DFT results

Cr₄N (space group #43), (010) face, 6.9 Å thick film / hybrid DFT (HSE06) / E_vac − EF 3.63 eV
Ni3Sn-type La₃Al, (0001) face, 8.1 Å thick film / DFT (LDA) / E_vac − EF 3.44 eV
Ir3RhIn4 (space group I4/mmm), (100) surface, 11.4 Å film / mTASK (remark: doubtful) / E_vac − EF 4.40 eV
PdSnSe₃ (space group #11), 2D sheet, 1L / HSE12s / E_vac − EF 5.29 eV
Sb₂AsS₂, neutral antimony-site vacancy (3-fold site) in a sheet, 30 atoms/cell / GAM (remark: doubtful) / E_vac − EF 4.26 eV
MgNi₂In₄ (space group #166), (101̄1) face, 11.1 Å thick film / WC / E_vac − EF 3.78 eV
ScCoP (space group #62), (010) face, 5.6 Å thick film / HISS / E_vac − EF 3.65 eV
HfVSe₃Te (space group #8), 2D sheet, thickness of 2 layers / r2SCAN+D3(BJ) (remark: doubtful) / E_vac − EF 5.47 eV
Ti₄MnBi₂ (space group #140), (100) face, 10.4 Å thick film / DFT (r2SCAN) / E_vac − EF 4.32 eV
UHg₂ (space group #191), (101̄0) face, 4.4 Å thick film / DFT (LDA) / E_vac − EF 4.70 eV
AuCu (space group #141), (101) face, 10.3 Å thick film / DFT (PBEsol) / E_vac − EF 4.82 eV
NbWGe2Si2 (space group C2/m), (100) surface, 16.3 Å film / DFT (PBEsol) / E_vac − EF 4.27 eV
Ir₃Ni (space group #187), (112̄0) face, 4.0 Å thick film / DFT (r2SCAN) / E_vac − EF 4.76 eV
Mg₃RhCu₂In₃, (101̄0)-oriented slab, thickness: approx. 13 Å, indexing: ordered cell, substitution: Cd for outermost In / DFT (PBEsol) / E_vac − EF 4.06 eV
RuPt₅Pd₄ (space group #123), (110) face, 3.9 Å thick film / DFT (r2SCAN) / E_vac − EF 5.42 eV
Al2B3As3Sb2 (space group Imm2), (010) surface, 5.6 Å film / rev-vdW-DF2 (remark: doubtful: the cells may differ in a second way, such as a distortion that only some of them made, so their differences needn't come from the stated change) / E_vac − EF 4.71 eV
Ta₃Mo, (100)-oriented slab, ~9 Å thick ({110} of the parent cubic lattice), outermost Mo replaced by V / HISS / E_vac − EF 5.05 eV
Ti₂TaMo₆ (space group #12), (100) face, 7.7 Å thick film / HISS / E_vac − EF 3.91 eV
ordered InAs₀.₄Sb₀.₆ (space group #12), (110) face, 7.8 Å thick film / HSE12s (remark: doubtful) / E_vac − EF 4.41 eV
SrMnSb₂ (space group #129), (100) face, 8.7 Å thick film / DFT (LDA) (remark: not the ground state) / E_vac − EF 3.70 eV
Sc₂Ni₃Si (space group #194), (101̄0) face, 12.8 Å thick film / DFT (PBEsol) / E_vac − EF 3.67 eV
TaNi4Ga (space group C2/m), (100) surface, 6.4 Å film / DFT (PBEsol) / E_vac − EF 4.83 eV
GaAlBi2 (space group R3m), (11-20) surface, 6.7 Å film / DFT (LDA) / E_vac − EF 4.46 eV
NbW₄Mo₂ (space group #42), (100) face, 7.9 Å thick film / DFT (r2SCAN) / E_vac − EF 4.11 eV
tetragonal VIr, (101) face, 4.4 Å thick film / DFT (LDA) / E_vac − EF 4.43 eV
HfTaSi, (100)-oriented slab, thickness: approx. 11 Å, indexing: ordered cell, substitution: Zr for outermost Ta / DFT (r2SCAN) / E_vac − EF 3.83 eV
Mg₆In₂N (space group #225), (111) face, 20.4 Å thick film / DFT (r2SCAN) / E_vac − EF 3.94 eV
V₃W (space group #225), (110) face, 4.3 Å thick film / DFT (PBEsol) / E_vac − EF 4.75 eV
alpha″-Fe₈N, (101) face, 4.1 Å thick film / r2SCAN+SOC / E_vac − EF 4.71 eV
Ba₂CoN₂, (001)-oriented slab, thickness: approx. 13 Å, indexing: ordered cell, substitution: O for outermost N / PBEsol+SOC (remark: doubtful) / E_vac − EF 1.29 eV
VMo4GeSi2 (space group I4/mcm), (101) surface, 8.6 Å film / DFT (r2SCAN) / E_vac − EF 4.31 eV
Ag8Al (space group I4/mmm), (100) surface, 17.1 Å film / HISS / E_vac − EF 4.05 eV